DFT results

Crystal & Space group & System & Functional & Remark & Result \\
\hline
amorphous InGaZnO4 (cooled at 270 K/ps) & - & Ga atom (bonded to 4 O; 3.49 Å from the defect) at interstitial H (charge -1; as a hydroxyl; nearest metals Zn at 2.6 Å, In at 2.6 Å, In at 2.7 Å, Ga at 3.0 Å and In at 3.4 Å) & HSE06 on r2SCAN geometries & such values missed their lab check; a learned potential made the glass; metals trap two of the electrons, and in HSE06 such forms are almost never as stable as charge +1 & quadrupole coupling C_Q of ⁷¹Ga 20.5 MHz \\
monoclinic hafnium oxide & #14 & interstitial Ru atom, charge +3, spin 1/2, about Ci symmetry, nucleus: Hf with 7 O at 2.03 to 2.22 Å, 3.0 Å from the atom with the most spin, mean of 2 alike & DD-PBE0 on HSE06 geometries & - & net spin on the atom (in its Voronoi cell) 0.000 electrons \\
SiBCN (amorphous, 8 at% H, model formula Si$_{28}$B$_{24}$N$_{54}$C$_8$H$_{10}$) & - & one CH4 molecule, at one cell's bottleneck, in a ring of 5 Si, 3 B, 2 C and 6 N atoms, centred 1.58 Å from the nearest atom of the undisturbed glass, closest contact H to B 1.81 Å, at the transition state & r2SCAN+rVV10 & the glass is a bond-switching model; for the intact gas, which may also react with the glass & harmonic wavenumber of the guest with the glass held still (7th highest mode) 1360 cm-1; harmonic wavenumber of the guest with the glass held still (8th highest mode) 1320 cm-1; harmonic wavenumber of the guest with the glass held still (9th highest mode) 1300 cm-1; harmonic wavenumber of the guest with the glass held still (10th highest mode) 590 cm-1; harmonic wavenumber of the guest with the glass held still (11th highest mode) 500 cm-1; harmonic wavenumber of the guest with the glass held still (12th highest mode) 410 cm-1 \\
gas-phase reaction e + SnF$_3$Cl → SnF$_3$ + Cl⁺ + 2e & - & - & CCSD(T)//ωB97X-D3(BJ) & not checked against measurements & thermochemical threshold energy at 0 K 16.53 eV \\
YCp3 adsorbed on α-cristobalite SiO2(101) with 4.9 single silanols per nm² & - & intact molecule, surface coverage 0.61 nm^-2 & HSE06-D3//r2SCAN+rVV10 & the same calculation in r2SCAN+rVV10 missed its lab check & adsorption energy (negative if bound) -1.50 eV \\
S substituting for Si at the coincidence interface of tetragonal MoSi2(110) with N-terminated wurtzite AlN(000-1) & - & solute replacing the most open Si atom, one per 0.71 nm², 4:9 surface-cell coincidence, 0.1° rotation, strain on AlN -2.8% and -3.1% & DFT (r2SCAN) & not checked against measurements; an idealized interface, with no sites tried inside the AlN & segregation energy from a substitutional site in bulk MoSi2 (negative if bound) -1.42 eV \\
one Ir atom on defect-free freestanding single-layer 1T-PtS$_2$ & - & at the lowest-energy site & r2SCAN+rVV10 & - & distance from the sheet's mid-plane 0.16 Å; Bader charge of Ir 0.65 e; Hirshfeld moment of Ir 0.33 μB; net spin moment 1 μB; shortest Ir-S distance 2.29 Å; shortest Ir-Pt distance 2.53 Å \\
bare (0001)-oriented ruthenium surface & - & Si atom (in C8H20N2Si; bonded to 2 N, and to 2 Ru of the surface) of reacted SiH2(NHtBu)2 (split into C8H21N2Si (on Ru) and H (on Ru)), at a coverage of 0.63/nm² & PBEsol ΔSCF on r2SCAN+rVV10 geometries & its lab check passed, but had no case like this; other products may be lower & core-level Si 2p3/2 binding energy (from the Fermi level, calibrated to one measured line) 100.20 eV \\
molybdenum & #229 & free-standing (111) nanofilm (thickness 0.73 nm), thickness: 8 atomic layers, adsorbate: Cl (ordered, top side only), coverage: 5.8 atoms/nm² & DFT (r2SCAN) & - & density of states at the Fermi level (per atom of the conductor) 0.869 states/(eV atom) \\
amorphous-Al$_2$O$_3$/SnO(001) stack & - & Al atom (bonded to 4 O at 1.70 to 1.86 Å; 1.6 Å into the amorphous Al2O3 from the interface) in a stack & r2SCAN ΔSCF on HSE06+D3(BJ) geometries & atoms' shifts narrowly missed their lab check; one small model of the interface; the frozen core made Al's shifts 12% off in test molecules & core-level Al 2p binding-energy shift (relative to the mean line inside the amorphous Al2O3) -0.24 eV \\
the reaction ZnF2* → ZnF* + F* on W(110) & - & - & rev-vdW-DF2 & this method puts whole depositions too far uphill; an adsorbate has partly split & reaction energy (each species adsorbed separately) -0.27 eV \\
amorphous phase of In-Ga-Zn-O with 1:1:4 cation stoichiometry & - & Zn atom (bonded to 4 O at 1.93 to 2.13 Å), non-defective cell, melt-quench realization 1 & HSE06 on r2SCAN geometries & such values missed their lab check; a learned potential made the glass & quadrupole coupling C_Q of ⁶⁷Zn -21.7 MHz \\
cubic boron arsenide & #216 & Cr at the B position, 1 × 10^20 defects per cm^3, each with charge +1 and 2 unpaired electrons, no phonon scattering by free carriers & r2SCAN + T-matrix and Boltzmann transport & this method missed its lab check on dopants that give free carriers; leaves out scattering by the defect's spin or reorientation & mean phonon-defect scattering rate from the force-constant change alone (1.5 THz) 0.75 ns⁻¹; mean phonon-defect scattering rate from the force-constant change alone (2 THz) 2.8 ns⁻¹; mean phonon-defect scattering rate from the force-constant change alone (3 THz) 43 ns⁻¹; mean phonon-defect scattering rate from the force-constant change alone (4 THz) 150 ns⁻¹; mean phonon-defect scattering rate from the force-constant change alone (6 THz) 73 ns⁻¹; mean phonon-defect scattering rate from the force-constant change alone (8 THz) 51 ns⁻¹ \\
P substituting for Mo at the (112)[1-10] symmetric tilt grain boundary in C11b MoSi2 & - & 2.44 solute atoms per nm² & LAK + Landauer transport & the same calculation in r2SCAN missed its lab check on pure metals' clean boundaries; may not be converged; sensitive to the cell, as the crystal has few channels & specific resistance added to the clean boundary's 13.7 fΩ m²; specific resistance 30.1 fΩ m²; mean electron reflection probability 77.8 %; Landauer conductance per area 0.02582 ×10¹⁵ S/m² \\
cyclo-CH$_2$CH$_2$CH$_2$CH$_2$CH$_2$CH adsorbed on the N/Ti-terminated TiN(100) surface & - & - & optB88-vdW//rev-vdW-DF2 & the same calculation in rev-vdW-DF2 missed its lab check & formation energy (against CH4(g) and H2(g)) 4.03 eV \\
gas-phase dissociative ionization e⁻ + AlMe(NMe3) → Al(NMe3)⁺ + CH3 + 2 e⁻ & - & - & ωB97M-V//ωB97X-D3(BJ) & not checked against measurements & thermochemical threshold energy at 0 K 7.47 eV \\
intermetallic CuAl & #12 & 0.2 at.% excess Cu, monoclinic angle β = 125° & PBEsol + transition-state theory with r2SCAN vibrations & the same calculation in r2SCAN missed its lab check on diffusion in compounds; leaves out a mechanism that could be faster; a lower path may exist & Arrhenius activation energy at 300 °C of the net-transport (not tracer) diffusivity of whole formula units (along c) 1.78 eV; log10 of the net-transport (not tracer) diffusivity of whole formula units in cm²/s at 100 °C (along c) -25.8; log10 of the net-transport (not tracer) diffusivity of whole formula units in cm²/s at 300 °C (along c) -17.2; log10 of the net-transport (not tracer) diffusivity of whole formula units in cm²/s at 400 °C (along c) -14.8 \\
freestanding Ga$_2$O$_3$ membrane with (001) faces and 6 cation layers, taken from the β polymorph (C2/m) & - & indices based on a 12.2 × 3.0 × 5.8 Å unit cell, 2×1 supercell, coverage of 5 H$_2$O per 37 Å² on each side & r2SCAN+rVV10 & not checked against measurements & mean bond length in cation layer 1 (counted from the surface, mean of both faces) 1.930 Å; mean bond length in cation layer 2 (counted from the surface, mean of both faces) 1.930 Å; mean bond length in cation layer 3 (counted from the surface, mean of both faces) 1.930 Å \\
amorphous phase of In-Ga-Zn-O with 5:1:3 cation stoichiometry & - & Zn atom (bonded to 4 O at 1.92 to 2.00 Å), non-defective cell, melt-quench realization 2 & HSE06 on r2SCAN geometries & such values missed their lab check; a learned potential made the glass; the sign means little, as η is near 1 & quadrupole coupling C_Q of ⁶⁷Zn 19.3 MHz \\
Si dangling bond, Si_3 backbonds, near the SiO$_2$/Si$_{0.75}$Ge$_{0.25}$(001) interface with Si$_{0.75}$Ge$_{0.25}$ pseudomorphic to Si & - & 0.8 Å into the Si0.75Ge0.25 from interface 2, total charge 0, reaction: Si-H → bare Si + H on a nearby anion & DFT (r2SCAN) & one path at one site in one model; the end is hardly a minimum; only H's modes are counted, with one too many at the saddle; the same calculation in HSE06 missed its lab check & zero-point correction to the forward barrier (with hydrogen) -0.028 eV; zero-point correction to the forward barrier (with deuterium) -0.020 eV; zero-point correction to the reverse barrier (with hydrogen) -0.084 eV; zero-point correction to the reverse barrier (with deuterium) -0.059 eV; zero-point correction to the reaction energy (with hydrogen) 0.056 eV; zero-point correction to the reaction energy (with deuterium) 0.040 eV \\
amorphous phase of In-Ga-Zn-O with 5:1:6 cation stoichiometry & - & O atom (bonded to 2 In, 1 Ga and 1 Zn at 1.88 to 2.31 Å), non-defective cell, melt-quench realization 4 & DFT (r2SCAN) & such values missed their lab check; a learned potential made the glass & quadrupole coupling C_Q of ¹⁷O -2.42 MHz; field-gradient asymmetry η 0.21 \\
amorphous phase of In-Ga-Zn-O with 2:1:1 cation stoichiometry & - & In atom (with a share of the trapped electrons; neighbours O at 2.08, 2.23, 2.24 and 2.28 Å; nearest metal In at 2.78 Å; 2.01 Å from the defect) at an O vacancy holding one H (charge -1; as H on metal; the missing O was bonded to 3 In and 1 Zn; nearest metals In at 2.0 Å, In at 2.1 Å, Zn at 2.3 Å, In at 2.5 Å and Zn at 3.3 Å) & LAK on r2SCAN geometries & such values missed their lab check, which had only other elements; a learned potential made the glass; it may ionize in a larger cell; metals trap two of the electrons, and in HSE06 such forms are almost never as stable as charge +1; includes a lasting rearrangement of the glass & quadrupole coupling C_Q of ¹¹⁵In 231 MHz; field-gradient asymmetry η 0.79 \\
β-Si3N4(0001) with 6.0 OH and 6.0 NH per nm² & - & etch step (*N)SiF3 + HF(g) + NH3(g) → *NH + NH3(g) + SiF4(g) (HF breaking the last Si-N back bond, with NH3 as the proton's relay; once the site has reacted with 2 HF), 1.50 nm² cell & RPBE//r2SCAN+rVV10 & r2SCAN+rVV10 missed its lab check on barriers; the surface is metastable, as it has a lower form & transition-state energy (relative to the separated reactants) 0.79 eV; reverse barrier (from an intermediate) 1.53 eV; overall barrier (largest rise from any state to a later one, desorption included) 1.57 eV \\
silicon-I & - & Te–vacancy pair moving on the Si sublattice, path: the lowest for long-range travel, charge 0 & hybrid DFT (HSE06) & a change of spin could lower the barrier; the same calculation in r2SCAN missed its lab check & lowest principal value of the saddle's elastic dipole less the ground state's orientation average (positive if it expands the crystal) -13.9 eV; middle principal value of the saddle's elastic dipole less the ground state's orientation average (positive if it expands the crystal) -4.4 eV; highest principal value of the saddle's elastic dipole less the ground state's orientation average (positive if it expands the crystal) 0.7 eV \\
reaction of H$_3$PO$_4$ with Ga(OH)F(H$_2$O)–OGa(OH)$_2$(H$_2$O) (model compound for Ga$_2$O$_3$) that cleaves the Ga–O linkage in aqueous solution & - & 1 M etchant, 3 more waters treated explicitly, bond from the metal to the incoming group forms first & LC-ωPBE-D3(BJ)/SMD//B3LYP-D4 & this method missed its lab check; the change with temperature is unreliable; the metal has fewer neighbors than in many solids, so may react far more easily than its film; the metal may hold too few waters; ωB97M-V's barriers on metals are below measured ones; forms with a further bridge, which can be much lower, were left out & log10 of the Eyring rate per bond in s⁻¹ (80 °C, 1 mol/L of etchant) 5.9; log10 of the Eyring rate per bond in s⁻¹ (160 °C, 1 mol/L of etchant) 7.2 \\
alpha-gallium nitride & - & Ir at the Ga position, μ$_{tot}$(q = 0) = 2 μB, μ$_{tot}$(q = -1) = 3 μB & DD-r2SCAN & such values missed their lab check & relaxation energy (charge 0, from the geometry of charge -1) 0.67 eV; Huang Rhys factor (charge 0, from the geometry of charge -1) 22; effective phonon energy (charge 0, along the 0/-1 configuration coordinate) 26 meV; relaxation energy (charge -1, from the geometry of charge 0) 0.70 eV; Huang Rhys factor (charge -1, from the geometry of charge 0) 23; effective phonon energy (charge -1, along the 0/-1 configuration coordinate) 26 meV \\
a-In-Zn-O (cation ratio In:Zn = 5:1) & - & In atom (neighbours O at 2.01, 2.10, 2.18, 2.22 and 2.22 Å; nearest metal Zn at 2.99 Å; 5.12 Å from the defect) at an O vacancy (charge +1; the missing O was bonded to 3 In; nearest metals In at 2.3 Å, In at 2.4 Å, In at 2.8 Å, In at 3.0 Å and In at 3.2 Å) & HSE06 on r2SCAN geometries & not checked against measurements; a learned potential made the glass; it may ionize in a larger cell; this method's Ga and In couplings were 30 to 70% too small in two measured radicals; the isotropic part lacks core polarization; this form is never the stable one in HSE06 & isotropic ¹¹⁵In hyperfine coupling 97.0 MHz; principal ¹¹⁵In hyperfine value (smallest in size) 96.0 MHz; principal ¹¹⁵In hyperfine value (middle in size) 96.0 MHz; principal ¹¹⁵In hyperfine value (largest in size) 100 MHz \\
CH$_3$CH(CH$_3$)O* -> CH$_3$C(CH$_3$)O* + H* on γ-TiAl(110) with Al termination & - & - & optB88-vdW//rev-vdW-DF2 & the same calculation in rev-vdW-DF2 missed its lab check & activation barrier from the adsorbed reactant 1.63 eV \\
gas-phase reaction Sn(NEtMe)4 + HF → SnF(NEtMe)3 + HNEtMe & - & - & ωB97M(2)//PBE0-D3(BJ) & not checked against measurements & reaction enthalpy at 298 K -72.2 kJ/mol \\
reaction AlH3(N(CH3)3)* → AlH3* + N(CH3)3* on Al/Sc-terminated Al3Sc(111) precovered with 10.3 Sc per nm² & - & slab cell with a surface area of 1.16 nm² & optB88-vdW//rev-vdW-DF2 & the same calculation in rev-vdW-DF2 missed its lab check on clean surfaces' barriers; it may split as it lands; further bonds break past the saddle & activation barrier from the adsorbed reactant 0.55 eV \\
Br atom elimination from TiCl$_2$Br$_2$ upon gas-phase electron capture to leave the TiCl$_2$Br⁻ anion & - & - & CCSD(T)//ωB97X-D3(BJ) & not checked against measurements; some of this molecule's thresholds have a large triples correction & thermochemical threshold energy at 0 K 1.26 eV \\
EtSH adsorbed on Ge(100)-(2×1), with one H on each dimer atom & - & intact molecule, surface coverage 0.78 nm^-2 & rev-vdW-DF2//r2SCAN+rVV10 & not checked against measurements & adsorption energy (negative if bound) -0.27 eV \\